## Pt6Ni5Co (Cmmm)
r²SCAN results
states at Fermi level with spin-orbit coupling: 0.91 per eV per atom
cohesive energy with spin-orbit coupling: 4.99 eV/atom

## Ga4Au5 (I4/m)
r²SCAN results
states at Fermi level with spin-orbit coupling: 0.34 per eV per atom